crystal  space group  theory  E<sub>form</sub> [eV per atom]
As2S2Se  R-3m  vdW-DF-cx  -0.19